HSE06 predicts that CdZnSSe (space group P6₃mc) (+2% (101̄0) biaxial strain) has a lattice parameter c of 13.66 angstrom, a volumetric mass density of 4.834 g/cc, a mean nearest-neighbour distance of 2.441 angstrom, a shortest bond length from Cd to its first coordination sphere of 2.545 angstrom, a longest Cd bond length in the first coordination shell of 2.685 angstrom and a perpendicular strain ε⊥ along the (101̄0) normal of -1.817 %. r²SCAN predicts that Ca₃NiMnO₆ (space group R3̄c) (-1.2% (112̄0) biaxial strain) (remark: not the ground state) has a lattice parameter c of 10.38 angstrom, a volumetric mass density of 4.408 g/cc, a mean nearest-neighbour distance of 2.036 angstrom, a shortest bond length from Ni to its first coordination sphere of 2.101 angstrom, a longest Ni bond length in the first coordination shell of 2.118 angstrom and a perpendicular strain ε⊥ along the (112̄0) normal of 0.810 %. As measured, unstrained Ca3NiMnO6 (K4CdCl6 type, R-3c) has a = 9.096, c = 10.567 Å. r²SCAN predicts that Ir₂Al₃ (space group I4/mmm) (remark: doubtful: two programs disagree under PBEsol) has a lattice parameter c of 13.92 angstrom. HSE06 gives rubidium lead trichloride (RbPbCl₃) (space group R3̄) (+1.6% (112̄0) biaxial strain) a lattice parameter c of 21.75 angstrom, a volumetric mass density of 3.515 g/cc, a mean nearest-neighbour distance of 2.924 angstrom, a shortest bond length from Rb to its first coordination sphere of 3.273 angstrom, a longest Rb bond length in the first coordination shell of 3.416 angstrom and a perpendicular strain ε⊥ along the (112̄0) normal of -1.898 %.